{"formula": "Ti2GeO6", "sg": "C2/c", "case": "Ga substituting for Ge, 1 in 4", "xc": "GGA-PBEsol", "substitution energy E_sub [eV]": 2.1}
{"formula": "As₃BGa₄Sb₂", "sg": "R3m", "case": "neutral vacant As site (Va_{As}) (site 1 of 3), 40-atom supercell", "xc": "r²SCAN", "remark": "doubtful: the moment doesn't fit the electron count, so bands are partly filled on this k-mesh", "net spin magnetic moment per cell [μ_B]": 0.556, "maximum local spin moment [μ_B]": 0.089}
{"formula": "SiN2", "sg": "Pa-3", "case": "Au substituting for Si, 1 in 8", "xc": "HSE", "computed maximum gap around the Fermi energy [eV]": 2.660, "net spin magnetic moment per cell [μ_B]": 1, "maximum local spin moment [μ_B]": 0.344}
{"formula": "Ba₂Ga₆PdPt(112̄0) surface", "sg": "R3̄m", "case": "13.1 Å thick film", "xc": "r²SCAN", "remark": "doubtful: the cells may differ in a second way, such as a distortion that only some of them made, so their differences needn't come from the stated change", "average DOS within approximately ±0.2 eV of the Fermi level [states/eV per atom]": 0.305}
{"formula": "Fe₂O₅Zr", "sg": "Cmcm", "case": "neutral native O interstitial (Oᵢ), 48-atom supercell", "xc": "HSE", "computed maximum gap around the Fermi energy [eV]": 3.386, "computed energy gap between occupied and unoccupied states [eV]": 3.386, "net spin magnetic moment per cell [μ_B]": 0.000, "maximum local spin moment [μ_B]": 4.134}
{"formula": "FeSi₂(110) surface", "sg": "Fm3̄m", "case": "5.7 Å thick film", "xc": "TM", "average DOS within approximately ±0.2 eV of the Fermi level [states/eV per atom]": 0.703}
{"formula": "Sc8Co6GaGe", "sg": "I4/mmm", "xc": "GGA-PBEsol", "atomic volume [Å^3/atom]": 15}
{"formula": "Fe3Si", "sg": "Fm-3m", "case": "Mn substituting for Fe (next to 4 Fe and 4 Si), 8.33% Mn", "xc": "PBEsol+DMFT", "max. long-lived d moment (PM state) [μ_B]": 2.255, "max. instantaneous d moment [μ_B]": 2.546}
{"formula": "GaNTi₂ MAX phase(101̄0) surface", "case": "7.7 Å thick film", "xc": "GGA-PBEsol", "surface energy [J m⁻²]": 2.7}
{"formula": "WIrRh3Ni3", "sg": "P-4m2", "xc": "r²SCAN", "remark": "doubtful: the result may have an error that comes from the set-up or the analysis", "unit cell dimension a [angstrom]": 3.711}
{"formula": "Cu₄GeSe₈SnZn₂", "sg": "Amm2", "xc": "WC", "remark": "doubtful: it includes the strain energy of another functional's geometry", "ΔH_f [eV/atom]": -0.3}
{"formula": "ZrCo4P2", "sg": "P42/mnm", "case": "(001) surface, 5.2 Å film", "xc": "GGA-PBEsol", "nearest-neighbor distance averaged over all atoms [angstrom]": 2.253, "distance between the top and bottom atomic planes of the slab [angstrom]": 3.668, "shortest interatomic distance d_min [angstrom]": 2.164}
{"formula": "Cu4Al3", "sg": "R3m", "case": "Zn substituting for Al (site 3 of 3), 16.7% Zn", "xc": "optB88-vdW", "average DOS within approximately ±0.4 eV of the Fermi level [states/eV per atom]": 0.281}
{"formula": "CoCuIn₃(112̄0) surface", "sg": "P3m1", "case": "4.4 Å thick film", "xc": "GGA-PBEsol", "work function φ [eV]": 4.2}
{"formula": "A15 PdV₃", "case": "Ca on the vanadium site (Ca_{V}), 1/24 substitution", "xc": "BEEF-vdW", "average DOS within approximately ±0.4 eV of the Fermi level [states/eV per atom]": 1.291}
{"formula": "AgInS₃Ti", "sg": "Cmcm", "xc": "r²SCAN", "ΔH_f [eV/atom]": -0.9}
{"formula": "N₈SiSnY₄Zn₂", "sg": "Cm", "xc": "r²SCAN", "remark": "doubtful: it includes the strain energy of another functional's geometry", "ΔH_f [eV/atom]": -1.0}
{"formula": "CuGa₃Ir₄(100) surface", "sg": "I4/mmm", "case": "8.5 Å thick film", "xc": "r²SCAN", "average DOS within approximately ±0.2 eV of the Fermi level [states/eV per atom]": 0.516}
{"formula": "AsIrTe", "sg": "Pmn2₁", "case": "neutral vacant As site (Va_{As}), 24-atom supercell", "xc": "M08-HX", "remark": "doubtful: a missing or small moment may come from starting with too little spin, or none", "computed maximum gap around the Fermi energy [eV]": 0.630, "computed energy gap between occupied and unoccupied states [eV]": 0.000, "net spin magnetic moment per cell [μ_B]": 0.000, "maximum local spin moment [μ_B]": 0.000}
{"formula": "Ca₅S₆Sr", "sg": "C2/m", "case": "Se on the S site (Se_{S}) (site 1 of 2), 1/18 substitution", "xc": "r²SCAN", "substitution energy E_sub [eV]": 0.4}
{"formula": "Ca₅Hg₃", "sg": "Fmmm", "xc": "BEEF-vdW", "average DOS within approximately ±0.4 eV of the Fermi level [states/eV per atom]": 0.905}
{"formula": "Ag₃Al₄Co₂Cu", "sg": "Amm2", "xc": "GGA-PBEsol", "remark": "doubtful: the cell and its end members may not have kept one structure", "alloy formation enthalpy from the I4/mmm parent compounds CoCu₂Al₂ and CoAg₂Al₂ [meV per atom]": 14.68}
{"formula": "HfNi₂Si₂Ti", "sg": "Cm", "xc": "HSE", "unit cell dimension a [angstrom]": 3.976, "c [angstrom]": 19.55, "density ρ [g/cc]": 7.442, "nearest-neighbor distance averaged over all atoms [angstrom]": 2.386, "average bond length from Si to its 4 closest atoms [angstrom]": 2.438}
{"formula": "Sr2CoWO6", "sg": "I4/m", "xc": "LDA", "remark": "not the ground state", "total magnetic moment per atom [μB per atom]": 0.3}
{"formula": "ClCsF₆(112̄0) surface", "sg": "R3̄m", "case": "5.7 Å thick film", "xc": "HSE", "ionization potential (IP) [eV]": 8.7}
{"formula": "Ag₄Ba₃In₂", "sg": "C2/m", "xc": "TM", "computed bandgap [eV]": 0.0}
{"formula": "CoFe₂Ni", "sg": "Pmmm", "xc": "r²SCAN", "total magnetic moment per atom [μB per atom]": 2.0}
{"formula": "Au₂CuIn", "sg": "I4/mmm", "xc": "r²SCAN", "unit cell dimension a [angstrom]": 4.228, "c [angstrom]": 7.611, "density ρ [g/cc]": 13.97, "nearest-neighbor distance averaged over all atoms [angstrom]": 2.844, "shortest interatomic distance d_min [angstrom]": 2.844}
{"formula": "AgHfPt₆", "sg": "P4/mmm", "case": "neutral vacant Pt site (Va_{Pt}) (next to 4 Ag and 8 Pt), 32-atom supercell, elemental reference states", "xc": "r2SCAN+SOC", "remark": "doubtful: it includes the strain energy of another functional's geometry", "formation enthalpy [eV]": 1.5}
{"formula": "L12 Pt₃Ti", "sg": "Pm3̄m", "case": "Li on the Pt site (Li_{Pt}), 1/24 substitution", "xc": "GGA-PBEsol", "substitution energy E_sub [eV]": 0.6}
{"formula": "Zr5MoRh4", "sg": "P4/mmm", "case": "(101) surface, 12.9 Å film", "xc": "HSE12s", "remark": "doubtful: it includes the strain energy of another functional's geometry", "surface energy [J m⁻²]": 2.3}
{"formula": "NbV4Pt5", "sg": "P4/mmm", "case": "(101) surface, 10.7 Å film", "xc": "HISS", "remark": "doubtful: it includes the strain energy of another functional's geometry", "surface energy [J m⁻²]": 2.9}